| Crystal | Symmetry | System | Functional | Remark | Result |
|---|---|---|---|---|---|
| neutral Al atom interacting with a neutral Ga atom in vacuum | - | energy: CM frame, scattering: classical, potential: repulsive part, state: lowest found | scalar-relativistic ωB97M-V | not checked against measurements | diffusion cross section at 100 eV 3.04 Å²; diffusion cross section at 300 eV 1.78 Å²; diffusion cross section at 1000 eV 0.884 Å²; diffusion cross section at 3000 eV 0.407 Å² |
| an isolated pair of neutral Sc and Kr atoms | - | lowest electronic state found, the interaction energy over the bare nuclei's repulsion | scalar-relativistic r2SCAN | not checked against measurements | screening function χ at an internuclear separation of 1.2 Å 0.00702; screening function χ at an internuclear separation of 1.3 Å 0.00527; screening function χ at an internuclear separation of 1.4 Å 0.00396; screening function χ at an internuclear separation of 1.5 Å 0.00297; screening function χ at an internuclear separation of 1.6 Å 0.00222; screening function χ at an internuclear separation of 1.8 Å 0.00121 |
| gaseous InMe2(O2CH) | - | name: (formato)dimethylindium | CCSD(T)//ωB97X-D3(BJ) | not checked against measurements | vertical IP 9.91 eV; adiabatic ionization energy 8.89 eV; electron affinity (adiabatic, anion rearranged) 0.37 eV; vertical detachment energy of the rearranged anion 1.84 eV |
| monoclinic HfO2 | P21/c | interstitial Cu, charge +2, spin 1/2, about Ci symmetry, nucleus: Cu with 4 O at 1.90 to 1.91 Å and 2 Hf at 2.55 Å, part of the defect and with the most spin | DD-PBE0 on HSE06 geometries | transition-metal guests' couplings missed their lab check; much of the isotropic part may be the PAW potential's error; the orbital term is left out, and may be large | Fermi contact contribution to the ⁶³Cu hyperfine coupling -363 MHz |
| Zn2SnO4 | P4122 | Pb on Zn's site, on the 4c site with 4 O neighbours at a mean 1.99 Å | r2SCAN with HSE06 band edges | - | ZPL position for electron capture by a center of charge +2 1.77 eV; Franck–Condon shift for electron capture at charge +2 0.79 eV; average vibrational quantum for electron capture by a centre of charge +2 68 meV; lower bound on the HR factor for electron capture at charge +2 11.6; classical NMP barrier (e⁻ capture, initial charge state +2) 0.31 eV; PL FWHM (300 K, electron capture, initial charge +2) 0.59 eV |
| neutral Ne atom interacting with a neutral Se atom in vacuum | - | collision: head-on, energy: CM frame, electronic state: lowest found | scalar-relativistic r2SCAN | not checked against measurements | distance of closest approach r0 at E = 1 eV 2.123 Å; distance of closest approach r0 at E = 3 eV 1.753 Å; distance of closest approach r0 at E = 10 eV 1.370 Å; distance of closest approach r0 at E = 30 eV 1.114 Å; distance of closest approach r0 at E = 100 eV 0.869 Å; distance of closest approach r0 at E = 300 eV 0.660 Å |
| low-density a-InGaZnO4 (ρ = 5.24 g/cm³) | - | Zn atom (bonded to 4 O; to 3 O without the defect; 2.66 Å from the defect) at interstitial H (charge +1; as a hydroxyl; nearest metals Zn at 2.7 Å, Zn at 2.7 Å, Zn at 2.7 Å, Zn at 3.5 Å and In at 3.8 Å) | LAK on r2SCAN geometries | such values missed their lab check; a learned potential made the glass | C_Q(⁶⁷Zn) -43.4 MHz |
| gas-phase dissociative ionization e⁻ + SnH3(iPr) → SnH3⁺ + iPr + 2 e⁻ | - | - | ωB97M-V//ωB97X-D3(BJ) | not checked against measurements | thermochemical onset at 0 K 10.12 eV |
| diamond cubic Si | Fd-3m | interstitial O, in the lowest form on its migration path | r²SCAN | a doubtful electronic state; this method missed its lab check | lowest principal elastic dipole moment at charge 0 (positive sign: defect expands the lattice) 2.4 eV; median of the three elastic dipole tensor eigenvalues for the defect with charge 0 (positive when the crystal tends to expand) 2.4 eV; highest principal component of the elastic dipole tensor, P_max (charge state 0, positive for expansion of the host) 17.7 eV |
| Si substituting for Ta in amorphous Cu50Ta50 | - | averaged over the different sites | r²SCAN | a learned potential made the glass | Bader charge of Si -0.70 e; Si Bader volume 16.4 Å^3; Si magnetic moment 0.0 Bohr magnetons; distance between Si and the closest atom 2.45 Å |
| C2* → 2 C* on the Ru(0001) surface | - | - | RPBE//rev-vdW-DF2 | not checked against measurements | energy change of the surface reaction, each species adsorbed on its own -0.68 eV |
| gaseous [InH2(NEt2)]2 | - | - | PBE0-D3(BJ) | - | permanent electric dipole moment 0.23 D; ε_HOMO -6.72 eV; calculated H-L gap 6.45 eV; ZPE 798.9 kJ mol⁻¹; entropy at 298 K and standard pressure 579 J/(mol K); harmonic frequency of the strongest IR band 581 cm⁻¹ |
| amorphous In-Ga-Zn oxide (In:Ga:Zn = 1:3:6) | - | O atom (bonded to 2 Ga and 2 Zn; 3.08 Å from the defect) at an O vacancy (charge 0; the missing O was bonded to 1 In, 1 Ga and 1 Zn; nearest metals Ga at 1.7 Å, In at 1.8 Å, Zn at 2.5 Å, Zn at 3.3 Å and Zn at 3.5 Å) | r²SCAN | not checked against measurements; a learned potential made the glass; with the core hole its sign may differ | initial-state oxygen 1s core-electron binding energy minus its mean value in the film without defects 0.29 eV; O 1s binding energy shift without final-state effects, relative to the same atom in the absence of the defect -0.17 eV |
| β-gallium oxide | - | complex of a F-for-O substitution and a missing Ga atom, charge +1, spin 3/2, on the Ga site with 4 O at a mean 1.84 Å and the O site with 3 Ga at a mean 1.91 Å, about Cs symmetry, nucleus: Ga with 6 O at 1.91 to 2.12 Å, 4.51 Å from the atom with the most spin | r2SCAN on HSE06 geometries | the ground state is unsure | e²qQ/h for ⁶⁹Ga 12.5 MHz; local spin population from Voronoi analysis -0.007 electrons |
| B-niobium pentoxide | C2/c | P-for-Nb substitution | DD-RSH-CAM | - | shortest P–O bond length, q = -2 1.57 Å; magnitude of the P displacement from its lattice site for defect charge -2 0.51 Å |
| BH3 on the bare molybdenum (110) surface | - | molecularly adsorbed at 0.89 per nm² | r2SCAN+rVV10 | this method missed its lab check | adsorption energy E_ads, with ½ E(B2H6) as the adsorbate reference -2.10 eV |